When S at the Σ13 (510)[001] symmetric tilt grain boundary in bcc Mo (one solute atom per 0.76 nm²) is calculated with PBEsol (remark: only its sign in r2SCAN was checked against measurements), the Rice-Wang change in the work of separation per solute atom (negative if embrittling) (solute left where the cleavage finds it) is -1.67 eV.